| compound | space group | system | method | formation energy for EF in the middle of the band gap [eV] |
|---|---|---|---|---|
| GaAlTe3 | Cc | Fe on Ga's site, in the growth that favours it most | r²SCAN+rVV10 with HSE06 band edges | 0.39 |
| ordered In0.125Ga0.875N | Cm, #8 | Sn-on-In substitution, equilibrated with the crystal's decomposition phases | r²SCAN with HSE06 band edges | -0.29 |